DFT results

Compound & Space group & Case & Method & Remark & Highest zone-center phonon frequency [cm-1] \\
\hline
Pb₂IrRhN₂ & Pmmm & - & HSE06 & without LO-TO splitting & 851 \\
Be₄CdTe₅ & I-4m2 & uniaxial strain ∥ [001]: +0.8% & PET-OMat-S (machine-learned potential) & without LO-TO splitting & 505 \\
W₃Ge & Pm-3n & - & SevenNet-l3i5 (machine-learned potential) & without LO-TO splitting & 232 \\
ZrZnIn₂ & P4/mmm & at p = 1.5 GPa & r2SCAN & without LO-TO splitting & 214 \\
A15 Nb₃Rh & - & uniaxial strain ∥ [110]: +0.5% & HSE06 & without LO-TO splitting & 327 \\
ZrNb₂Si₂ & P4/mbm & - & PET-OMAD-S (machine-learned potential) & without LO-TO splitting & 438 \\
InAl4SbAs4 & R3m & -0.5% biaxial strain in the (11-20) plane & HSE06 & without LO-TO splitting & 386 \\
Cs₂MoOBr₅ & I4mm & -3% isotropic strain within the (001) plane & PBEsol & without LO-TO splitting & 954 \\
Fe₂As₂O₇ & C2/m & - & r2SCAN & doubtful: it relaxed to a cell whose proportions differ from the given one's by over 8%; without LO-TO splitting & 966 \\
GeS & P3m1 & +2% isotropic strain within the (0001) plane & rev-vdW-DF2 & without LO-TO splitting & 325 \\
Gd₂O₂S & P-3m1 & with the lattice vectors of Er₂O₂S & PBEsol & without LO-TO splitting & 458 \\
ZrPt₆Si₄ & P-6m2 & - & HSE06 & without LO-TO splitting & 457 \\